Simulation summary

CHGNet 0.3.0 (machine-learned potential) run on cubic CGe7 (space group #215), +1.6% biaxial strain parallel to (111) finished: strain-induced change in total energy = 1.355 meV/atom, mean in-plane stress (negative in compression) = 0.825 GPa
EAM (force field) run on monoclinic CoPt2Ni8 intermetallic (space group #12), +0.5% biaxial strain parallel to (010) finished: strain-induced change in total energy = 0.314 meV/atom, mean in-plane stress (negative in compression) = 0.878 GPa
SevenNet-0 (machine-learned potential) run on rhombohedral F6InSb (space group #148), -1.5% biaxial strain parallel to (0001) (remark: doubtful: it relaxed to a cell whose proportions differ from the given one's by over 8%) finished: strain-induced change in total energy = 0.272 meV/atom, mean in-plane stress (negative in compression) = -0.145 GPa
CHGNet 0.3.0 (machine-learned potential) run on ZrTiTa12W2 (space group Fm-3), +3% uniaxial strain along [110] finished: strain-induced change in total energy = 3.833 meV/atom, uniaxial stress (+ tensile, − compressive) = 2.221 GPa